DFT results

YTiTaO6 (space group P3), gap: G0W0 by the Bethe-Salpeter equation (on r2SCAN's bands) → binding energy of the lowest singlet exciton by the Bethe-Salpeter equation 1.012 eV, separation of the lowest singlet from the first that isn't dark 0.000 meV, height of the lowest singlet exciton above the lowest triplet 171.4 meV
ZnMn2WN4 (space group P-42m), temperature: 300 by DFT-HSE06 (remark: without scattering by spins) → lattice thermal conductivity in its best direction at 300 K by the Boltzmann equation in HSE06 33.36 W/(m K), mean lattice thermal conductivity with one isotope of each element at 300 K by the Boltzmann equation in HSE06 34.70 W/(m K), lattice thermal conductivity along a at 300 K by the Boltzmann equation in HSE06 33.36 W/(m K), lattice thermal conductivity along b at 300 K by the Boltzmann equation in HSE06 33.36 W/(m K), lattice thermal conductivity along c at 300 K by the Boltzmann equation in HSE06 32.40 W/(m K)
inverse Heusler Fe2NiSi by DFT-r2SCAN → formation energy -0.30 eV per atom
Li4ZnGa2 (space group R3m) by DFT-r2SCAN → formation energy -0.31 eV per atom
Zr4Tc (space group I4/m, No. 87) by DFT-r2SCAN → bulk modulus 108 GPa
In3As2P (space group Cmc21) by r2SCAN+rVV10 → density 5.35 g/cm³, energy above competing phases 8 meV/atom, cohesive energy 3.28 eV/atom
TcI3 (space group Pmmn, No. 59) by r2SCAN+rVV10 → net magnetic moment 0.00 μB per atom
GdNbO3 (space group Pca2_1, No. 29), (111) surface by DFT-r2SCAN (remark: may be polar) → surface energy 1.56 J/m²
LaRhS3 (space group Pnma, No. 62) by r2SCAN+rVV10 → formation energy -1.59 eV per atom
CuV2S4 (space group F-43m, No. 216) by DFT-r2SCAN → calculated least direct gap 0.20 eV
MgSn3 (space group Pm-3m, No. 221) by G₀W₀@r2SCAN → lifetime of electrons at 2 eV by G0W0 10.3 fs, inelastic mean free path of electrons at 2 eV by G0W0 13.0 nm, inelastic mean free path of electrons at 5 eV by G0W0 2.5 nm, lifetime of holes at 2 eV by G0W0 9.9 fs, inelastic mean free path of holes at 2 eV by G0W0 12.4 nm
TiTaO4 (space group Cmmm, No. 65), (100) surface by DFT-r2SCAN → surface energy 1.02 J/m²
Cu5Be5Zn2 (space group P4mm, No. 99) by r2SCAN, from the optical spectrum → plasma energy of the free electrons 8.53 eV
NH4In8(PH4)I10 (space group P1) by r2SCAN+rVV10 → volume 28.1 Å³ per atom
(As2)(S6)2(As4O6)2 (space group R-3m, No. 166), gap: HSE06, wavelength: 589, thickness: 500 by DFT-r2SCAN → calculated Kane energy of the transition across the least direct gap 0.01 eV
ReGaSi (space group I4mm, No. 107) by DFT-r2SCAN → density 11.55 g/cm³, cohesive energy 5.29 eV/atom